Formula & Case & Functional & Remark & Average interatomic distance in the bonds that stretch [angstrom] \\
\hline
amorphous SiO2 surface carrying 4.1 × 10¹⁴ OH/cm² & band of the Si-O stretch of OH bonded to Si (mixed with the motion of the slab's own bonds; the lower in wavenumber of 2 such; one mode per cell) at the reacting site before the step O-H* + SiHCl3 → O-SiHCl2* + HCl, 1.5 nm² cell & PBEsol & one small patch, and a learned potential made the glass & 1.646 \\
Si(110) with 100% of its topmost atoms present as Si–H (one H each) & band of the Si-H stretch of SiH bonded to three Si (3 modes per cell) at the reacting site before the step Si-H* + SiMe3(NMe2) → Si-SiMe3* + HNMe2, 1.3 nm² cell & PBEsol & - & 1.508 \\